Calculated properties

RPBE-D3//r2SCAN+rVV10 gives adsorbed Si2Cl6 on hydroxylated bixbyite-type Y2O3(111), 3.1 bridging OH/nm² (coverage 0.52 per nm², reacted: split into Si2Cl5 (on O and Y) and Cl (on Y), 1 Si-Cl bond opened) (remark: not checked against measurements; other products may be lower) a reactive adsorption energy from the gas (negative if exothermic) of -4.16 eV. rev-vdW-DF2 gives SiCl4 on a (2×1)-O overlayer at threefold hollows on W(110), θ_O = 1/2 ML (coverage 0.88 per nm², reacted: split into SiCl3 (on O) and Cl (on W), 1 Si-Cl bond opened) (remark: not checked against measurements; other products may be lower) a reactive adsorption energy from the gas (negative if exothermic) of -1.40 eV. RPBE-D3//r2SCAN+rVV10 predicts that HCl on GaN(0001), top Ga atoms three-quarters OH-terminated and one-quarter H2O-terminated (coverage 0.95 per nm², reacted: split into Cl (unbound) and H (on O), 1 Cl-H bond opened) (remark: not checked against measurements; the slab has an unscreened polarization field; the surface is metastable, as it has a lower form; other products may be lower) has a reactive adsorption energy from the gas (negative if exothermic) of -0.72 eV. RPBE gives F2 on a (2×1)-O overlayer at threefold hollows on Mo(110), θ_O = 1/2 ML (coverage 0.89 per nm², reacted: split into 2 × F (on Mo), 1 F-F bond opened) (remark: not checked against measurements) a reactive adsorption energy from the gas (negative if exothermic) of -6.87 eV. ωB97M-V//r2SCAN+rVV10 gives SO2 on a Si(100)-(2×1) slab whose dimer atoms each carry one Cl (coverage 0.85 per nm², reacted: 1 of its O on 1 Si, its S on 1 Si, inserted into a surface bond, and in the surface 1 Si-Si bond opened) (remark: not checked against measurements; other products may be lower) a reactive adsorption energy from the gas (negative if exothermic) of -0.44 eV. HSE06-D3//r2SCAN+rVV10 gives Sn(NMe2)4 adsorbed on α-cristobalite SiO2(101) with 4.9 Si-CH3 per nm² (coverage 0.61 per nm², reacted: split into SnC7H21N3 (with CH3 from the surface, unbound) and C2H6N (on Si), 1 Sn-N bond opened) (remark: not checked against measurements; other products may be lower) a reactive adsorption energy from the gas (negative if exothermic) of -1.46 eV. rev-vdW-DF2 predicts that OH on unpassivated, bare Ta(110) (coverage 0.81 per nm², reacted: split into O (on Ta) and H (on Ta), 1 O-H bond opened) (remark: the same calculation in r2SCAN+rVV10 missed its lab check; other products may be lower) has a reactive adsorption energy from the gas (negative if exothermic) of -6.64 eV. rev-vdW-DF2 gives F2 adsorbed on bare CoSi2(111), ending in a Si-Co-Si trilayer (coverage 0.91 per nm², reacted: split into 2 × F (on Si), 1 F-F bond opened) (remark: not checked against measurements) a reactive adsorption energy from the gas (negative if exothermic) of -7.67 eV. rev-vdW-DF2 predicts that XeF2 on unpassivated, bare Ir(111) (coverage 0.98 per nm², reacted: split into Xe (on Ir) and 2 × F (on Ir), 2 Xe-F bonds opened) (remark: the same calculation in r2SCAN+rVV10 missed its lab check) has a reactive adsorption energy from the gas (negative if exothermic) of -3.57 eV. RPBE-D3//r2SCAN+rVV10 predicts that SiH4/a-InGaZnO4, clean amorphous surface (coverage 0.86 per nm², reacted: split into SiH3 (on O) and H (on Ga), 1 Si-H bond opened) (remark: not checked against measurements; one small patch, and a learned potential made the glass; other products may be lower) has a reactive adsorption energy from the gas (negative if exothermic) of -1.68 eV. RPBE-D3//r2SCAN+rVV10 gives adsorption structure of Si2Cl6 on bare, non-hydroxylated α-Al2O3(0001) (coverage 0.73 per nm², reacted: split into Si2Cl5 (on Al and O) and Cl (on Al), 2 Si-Cl bonds opened and 1 Si-Cl bond formed) (remark: not checked against measurements; other products may be lower) a reactive adsorption energy from the gas (negative if exothermic) of -2.81 eV. HSE06-D3//r2SCAN+rVV10 predicts that HCl on fluorinated monoclinic HfO2(001) with F_br at 7.6 nm⁻² (coverage 0.95 per nm², reacted: split into Cl (on Hf) and H (on O), 1 Cl-H bond opened) (remark: not checked against measurements; one of several forms of this termination; the surface is metastable, as it has a lower form) has a reactive adsorption energy from the gas (negative if exothermic) of -1.44 eV. ωB97M-V//r2SCAN+rVV10 gives W(CO)6 adsorbed on amorphous Si3N4 with 4.3 NH2 and 4.3 NH per nm² (coverage 0.86 per nm², reacted: 1 of its C on 1 N, 1 of its O on 1 Si, inserted into a surface bond, and in the surface 1 Si-N bond opened) (remark: not checked against measurements; one small patch, and a learned potential made the glass; the surface is metastable, as it has a lower form; other products may be lower) a reactive adsorption energy from the gas (negative if exothermic) of -0.99 eV. r2SCAN+rVV10 gives Sn(OtBu)4 adsorbed on bare Cu(111) (coverage 0.67 per nm², reacted: split into SnC12H27O3 (on Cu) and C4H9O (on Cu), 1 Sn-O bond opened) (remark: this method missed its lab check; other products may be lower) a reactive adsorption energy from the gas (negative if exothermic) of -3.41 eV. rev-vdW-DF2//r2SCAN+rVV10 predicts that acetic acid adsorbed on hydroxylated wurtzite ZnO(10-10), with 3.0 terminal OH, 3.0 bridging OH and 3.0 H2O per nm² (coverage 0.75 per nm², reacted: split into C2H3O2 (on Zn) and H (on O), 1 O-H bond opened) (remark: not checked against measurements; other products may be lower) has a reactive adsorption energy from the gas (negative if exothermic) of -0.90 eV. HSE06-D3//r2SCAN+rVV10 predicts that acetic acid adsorbed on bare rutile TiO2(110) (coverage 0.87 per nm², reacted: split into C2H3O2 (on Ti) and H (on O), 1 O-H bond opened) (remark: depends on the slab's thickness; other products may be lower) has a reactive adsorption energy from the gas (negative if exothermic) of -2.29 eV.